| Compound | Symmetry | Case | Theory | Result |
|---|---|---|---|---|
| Au2 Cd1 La1 | No. 225 | - | DFT-r2SCAN | volumetric mass density 11.56 g/cc; crystal binding energy relative to isolated atoms 3.66 eV atom⁻¹; N(E_F) 0.80 per eV per atom |
| radium azide | No. 12 | compare: mixture | BEEF-vdW | formation energy calculated with the BEEF-vdW functional -0.120 eV atom⁻¹; BEEF-vdW ensemble standard deviation of the formation energy 0.115 eV atom⁻¹; spread of ΔE = E − E(competing-phase mixture) 57 meV per atom; ensemble fraction with E < E(competing-phase mixture) 5 % |